[r²SCAN] cubic VMn2Sn (space group Fm-3m) (remark: doubtful): K_0 = 98 GPa
[PBE] orthorhombic Ti8BiO7 (space group Cmmm), biaxial ε_∥ = +2.4%, (001) plane (remark: doubtful): strain-induced change in total energy = 13.16 meV/atom